According to r²SCAN+rVV10, layered hexagonal phase of GaN containing zinc at 12.5% and titanium at 12.5% of the cation sites, constrained to stay flat (no applied stress, one SQS realization with cell contents Ga36Zn6Ti6N48) has a Q_Bader(Ga), mean of 1.70 e, a Q_Bader(Ti), mean of 2.06 e, a Q_Bader(Zn), mean of 1.15 e and a Q_Bader(N), mean of -1.68 e.